r2SCAN gives Gd2Ag2In in P4/mbm (on the lattice of Gd2Ni2In) a density of states within about 0.2 eV of the Fermi level of 0.535 states/eV per atom, a spin polarisation near the Fermi level of 0.60 % and a largest spin moment on one atom of 7.186 μB. PBEsol gives Hg6S3SeTe2 in Cm, no. 8 a volume of 28.9 Å³/atom. optPBE-vdW gives Cu2PdCo2 in C2/m, no. 12 a net moment of 0.66 μB/atom. AM05 gives cadmium aluminate in P21/m, no. 11 a mean electron mass of 0.35 m_e. HSE06 gives SrPbCo4C4 in I422 an energy of formation of 0.73 eV/atom. PBEsol predicts that SnCoF6 in I4/m, no. 87 (AFM stacking of FM (110) layers) (remark: doubtful: the cells may differ in a second way, such as a distortion that only some of them made, so their differences needn't come from the stated change) has a density of 4.028 g/cm³. HSE06 gives Sn2TiIn3O6 in C2/m, no. 12 (ordered C2/m structure with 56% unlike-atom pairs) a density of states within about 0.4 eV of the Fermi level of 0.097 states/eV per atom. PBEsol+SOC predicts that ordered K0.5Rb0.5UO3 in Fm-3m, no. 225 (+3% [111] uniaxial strain) has a net moment of 0.15 μB/atom.